crystal & symmetry & case & functional & remark & result \\
\hline
P substituting for Si at the (114)[1-10] symmetric tilt grain boundary in C11b WSi2 & - & substituting for Si 3.5 Å from the boundary plane, one solute atom per 0.82 nm² & r²SCAN & not checked against measurements & solute segregation energy, referenced to a substitutional site in bulk WSi2 (negative values favour segregation) -0.30 eV \\
SiTi & Pnma & C bound to the Ti vacancy & RPBE on rescaled r²SCAN geometries & not checked against measurements & log10 of the vacancy-to-host-atom ratio at which half of the carbon is trapped at 100 °C -6.0; log10 of the vacancy-to-host-atom ratio at which half of the carbon is trapped at 400 °C -3.3; log10 of the vacancy-to-host-atom ratio at which half of the carbon is trapped at 800 °C -2.1 \\
(101) surface of α-cristobalite SiO2 with a single-silanol density of 4.9 nm⁻² & - & C atom (in C10H29N4Ta; bonded to N and 3 C) of reacted Ta(NtBu)(NMe2)3 (turned into C10H29N4Ta (with H2 from the slab, on O)), at a coverage of 0.61/nm² & PBEsol ΔSCF on r²SCAN+rVV10 geometries & its lab check passed, but had no case like this; other products may be lower & binding energy E_b of the carbon 1s level with respect to the vacuum level of the surface without adsorbates (calibrated to one measured line) 291.72 eV \\
4H-CSi & - & C–H complex (C_{Si}–H_{i}), 4H polytype, charge 0, spin 1/2, on the hexagonal site of Si, about Cs symmetry, nucleus: Si with 4 C at 1.88 to 2.00 Å, 3.19 Å from the atom with the most spin & DD-PBE0 on HSE06 geometries & - & N↑ − N↓ in the atom's Voronoi cell 0.038 electrons \\
clean TiN(100) & - & surface Ti atom (bonded to 5 N, and to O of the adsorbate; 0.1 Å below the adsorbate-free surface's top heavy atom) beside intact adsorbed HCOOH, at a coverage of 0.86/nm² & r²SCAN ΔSCF on r²SCAN+rVV10 geometries & its lab check passed, but had no case like this; at best metastable, as a reacted form is lower & XPS chemical shift of Ti 2p3/2 from the substrate component 0.19 eV; Ti 2p3/2 XPS shift due to initial-state effects, measured from the substrate's own peak 0.30 eV; final-state contribution to the Ti 2p3/2 core-level shift relative to the substrate peak -0.11 eV \\
CuMg4Y & Cmmm & r2SCAN-relaxed structure, c < a < b & GGA-PBEsol & - & ballistic conductance per unit area across the (111) plane 0.463 ×10¹⁵ S/m² \\
N on O's site in amorphous In-Zn oxide (In:Zn = 2:1) & - & at an O site originally bonded to In at 2.07 Å, In at 2.15 Å, In at 2.23 Å, In at 2.52 Å & DD-PBE0 & a learned potential made the glass; not checked against measurements, and a related check on crystals missed; a single hole may be bound too weakly; one site in one model & effective correlation energy U -0.52 eV \\
Hf0.5Zr0.5O2:Mg (3.12 cat%) in the monoclinic P21/c phase with compensating V_O on 1.56% of sites & - & fully relaxed, single Zr16Hf15MgO63 SQS & LDA & not checked against measurements & shortest cell edge in the pseudocubic setting 5.073 Å; b_pc (a_pc ≤ b_pc ≤ c_pc) 5.151 Å; longest cell edge in the pseudocubic setting 5.230 Å \\
interstitial carbon near the 4H-SiC(1-100)/SiO2 interface & - & 1.1 Å into the amorphous SiO2 from interface 1, bonded to 1 C + 1 O at charge +2, bonded to 1 O + 2 Si at charge -2 & HSE & one site in one model; includes a wider rearrangement of the stack; the defect moves or rebonds away from this site; this method missed its lab check & position of the +2/+1 charge transition level relative to the valence-band maximum of 4H-SiC 1.14 eV; E_C − ε(+2/+1) of 4H-SiC 1.99 eV; +2/+1 CTL referenced to the VBM of amorphous SiO2 3.32 eV; E_C − E_t (+2/+1, a-SiO2) 4.15 eV \\
O⁻ production by DEA to gas-phase YO(OH) with Y(OH) as the neutral fragment & - & - & B2GP-PLYP-D3(BJ)//ωB97X-D3(BJ) & not checked against measurements & E_th (thermochemical, 0 K) 4.71 eV \\
cleavage of the InF2–Br bond in gas-phase InF2Br & - & - & ωB97M-V//ωB97X-D3(BJ) & not checked against measurements & D_0 3.07 eV \\
one W atom on free-standing monolayer 1H-WSe2 with a vacancy of one W and three of its Se neighbours (cut from the upper face) & - & - & rev-vdW-DF2 on r²SCAN+rVV10 geometries & the same calculation in r2SCAN+rVV10 missed its lab check & E_ads at the most favorable site, referenced to the isolated atom, positive for binding 9.19 eV; relative energy of the permeation transition state (reference: isolated atom) -7.73 eV; ΔE at the most stable site, relative to an adatom on the defect-free sheet -7.87 eV; ΔE_TS for passing through the sheet (ref. adatom on pristine sheet) -6.41 eV \\
the gas-phase dissociation AlCl2(OMe)⁺ → AlCl2⁺ + OCH3 & - & - & ωB97M-V//ωB97X-D3(BJ) & not checked against measurements & ΔE of dissociation at 0 K 2.30 eV \\
amorphous In-Ga-O with In:Ga = 1:2 & - & metal atom (of those within 4 Å) whose 1s level changes most at an O vacancy (charge +2) & LAK ΔSCF on r²SCAN geometries & not checked against measurements; a learned potential made the glass; without the cell's charged background, about 0.2 eV higher per unit of positive charge; some sites include a lasting rearrangement of the glass & site-averaged Ga 2p CLS (6 Ga sites, site BE minus mean Ga BE in the defect-free film) 0.39 eV; min. ΔBE(Ga 2p) (6 Ga sites, vs. mean Ga BE of the defect-free film) -0.43 eV; Ga 2p core-level shift (CLS) from the mean Ga 2p BE of the defect-free film, maximum across the 6 sites that are Ga 1.00 eV \\
clean AlAs(110) & - & band of the rock of CH3 bonded to C (mixed with the C-C stretch of CH3 bonded to C; the 3rd highest in wavenumber of 3 such; 3 modes per cell) at the reacting site after the step AsH2C(CH3)3(g) → AsHC(CH3)3* + H* (at two bonded surface atoms (bare Al and bare As)), 1.4 nm² cell & r²SCAN+rVV10 & not checked against measurements; the product may have lower forms & I_IR per cell (E ⊥ surface) 0.1 km/mol \\
Bi2Nb3S6 & P63/mcm & structure optimized with r2SCAN & r²SCAN & - & resistivity–mean free path product for transport along a, constant-λ approximation 29.0 ×10⁻¹⁶ Ω m²; (ρ₀λ)_c, constant mean free path 54.0 ×10⁻¹⁶ Ω m²; resistivity-mean free path product ρλ in the constant-λ approximation (from the orientationally averaged conductivity) 34.3 ×10⁻¹⁶ Ω m² \\
wurtzite GaN & P63mc & Ge on N's site, net spin 0 μB at charge +5 and 1 μB at charge +4, in a metastable form at charge +5 & DD-r²SCAN & it has rearranged away from the named sites; the same atoms are lower as another defect; one charge is never the lowest (negative U); an unsure charge correction & ε(4+/5+) − E_v 0.11 eV; E_c − ε(4+/5+) 3.58 eV \\
gas-phase dissociative ionization e⁻ + HfF(NMe2) → HfF⁺ + NMe2 + 2 e⁻ & - & - & ωB97M-V//ωB97X-D3(BJ) & not checked against measurements; spin-contaminated & E_th (thermochemical, 0 K) 10.97 eV \\
amorphous Si3N4 surface with 4.3 NH2 and 4.3 NH groups per nm² & - & surface N atom (bonded to H and 2 Si, and to Hf of the adsorbate; donating an H bond to N; 0.9 Å below the adsorbate-free surface's top heavy atom) beside reacted HfBr4 (split into Br3Hf (on N) and Br (on Si)), at a coverage of 0.86/nm² & PBEsol ΔSCF on r²SCAN+rVV10 geometries & its lab check passed, but had no case like this; one small patch, and a learned potential made the glass; the surface is metastable, as it has a lower form; other products may be lower & binding energy E_b of the nitrogen 1s level with respect to the vacuum level of the surface without adsorbates (calibrated to one measured line) 402.15 eV; XPS chemical shift of N 1s from the substrate component 0.98 eV \\
the gas-phase ion-pair formation e⁻ + HfPh(OMe)3 → Hf(OMe)3⁺ + Ph⁻ + e⁻ & - & - & ωB97M-V//ωB97X-D3(BJ) & not checked against measurements & E_th (thermochemical, 0 K) 8.71 eV \\
gas-phase reaction MoF4 + H2 → MoHF3 + HF & - & - & CCSD(T)//PBE0-D3(BJ) & not checked against measurements & enthalpy change of the reaction at 298 K 52.5 kJ mol⁻¹ \\
Rh & Fm-3m & freestanding 0.76-nm-thick (100)-oriented thin film, 4 atomic planes, ordered array of 6.9 F adatoms per nm² on the upper surface, at 300 K, current flow in the [011] direction & RPBE on rescaled r²SCAN geometries & not checked against measurements; functionals differ widely on its moments & width-normalised Sharvin conductance G_Sh/W 13.8 G₀/nm; Sharvin conductance per unit cross section G_Sh/A 1.39 ×10¹⁵ S/m²; (G_bal/A)/(G_bal/A)_bulk 0.613; conductivity relative to bulk at the same constant relaxation time 0.370; ballistic conductance normalized to the clean-film value in the same crystallographic direction 0.689 \\
amorphous In-Ga-Zn-O (In:Ga:Zn = 1:1:2) & - & H atom (neighbours Zn at 1.70 Å (which has 3 O), Zn at 1.86 Å (4 O); nearest O at 2.51 and 2.54 Å; H at 2.27 Å) with the most spin in its sphere at an O vacancy holding two H (charge +1; as two H on metals; the missing O was bonded to 1 Ga and 2 Zn; nearest metals Ga at 1.9 Å, Zn at 2.0 Å, Zn at 2.2 Å, Zn at 3.2 Å and Ga at 3.3 Å) & HSE06 on r²SCAN geometries & a learned potential made the glass; the structure isn't a minimum in HSE06; this form is never the stable one in HSE06 & s-projected atomic spin population (PAW sphere) 0.222 electrons \\
AlN & P63mc & vacancy on the N site at the (0001) I_1 SF, defect charge of +1 & r²SCAN & not checked against measurements & dopant segregation energy at the site closest to the fault plane, taken from the side of the polar fault with the lower dopant energy, negative values meaning segregation is favored 0.172 eV; dopant segregation energy at the most favorable site near the fault, taken from the side of the polar fault with the lower dopant energy, negative values meaning segregation is favored 0.003 eV \\